First-principles data

PBEsol gives the (213̄2) LaNi₃Cu₂ surface (#191) (spin-paired calculation) a surface energy of 1.8 J/m².

r2SCAN+rVV10 gives the (101̄0) Hf₅Si₃ surface (#193) a surface energy of 2.6 J/m².

r2SCAN predicts that the (310) surface of La3As4 (I-43d) (remark: perhaps lowered by a distortion) has a surface energy of 0.4 J/m².

r2SCAN predicts that the (011) Fe₅Al₆ surface (#71) has a surface energy of 1.9 J/m².

r2SCAN gives the (001) surface of Be8Cd7PbSn16P32 (P-4) a surface energy of 0.8 J/m².

r2SCAN gives the (116) surface of Ti4AlGe7 (I-4m2) a surface energy of 1.3 J/m².

r2SCAN+rVV10 predicts that the (310) Sr₄CaO₅ surface (#87) has a surface energy of 0.8 J/m².

r2SCAN gives the (001) surface of La5CuAg4 (P4/mmm) a surface energy of 1.0 J/m².

RPBE gives the (112) surface of FeCo2Al4 (I4/mmm) a surface energy of 1.9 J/m².

r2SCAN gives the (111) Heusler Co₂HfAl surface a surface energy of 2.7 J/m².

r2SCAN predicts that the (302) surface of ZrMnFe (Amm2) has a surface energy of 2.2 J/m².

r2SCAN gives the (001) La₃Si₄ surface (#71) a surface energy of 0.7 J/m².

RPBE gives the (010) platinum digermanide surface (#58) a surface energy of 0.8 J/m².

r2SCAN gives the (001) Sc₄In₂C surface (#139) a surface energy of 0.5 J/m².

r2SCAN predicts that the (001) Zr₂As₃Se surface (#99) has a surface energy of 0.6 J/m².

r2SCAN+rVV10 predicts that the (100) Ta₄BTe₈ surface (#55) has a surface energy of 0.4 J/m².

r2SCAN gives the (10-11) surface of Sc2CSb (P63/mmc) a surface energy of 1.2 J/m².

r2SCAN gives the (101) Ti₂VPd surface (#123) a surface energy of 2.1 J/m².

r2SCAN+rVV10 gives the (110) AgCuIn₂Sn₂S₈ surface (#44) (remark: may be polar) a surface energy of 0.6 J/m².

r2SCAN gives the (100) surface of Co14Ni (P42/mnm) a surface energy of 2.5 J/m².

r2SCAN+rVV10 predicts that the (001) CaLu₂O₄ surface (#62) has a surface energy of 1.3 J/m².

r2SCAN gives the (132) surface of ThHf3N5 (Cmcm) a surface energy of 1.7 J/m².

r2SCAN+rVV10 predicts that the (010) ThNi₃B surface (#74) (spin-paired calculation) has a surface energy of 2.3 J/m².

r2SCAN predicts that the (100) orthorhombic distrontium silicide surface has a surface energy of 0.6 J/m².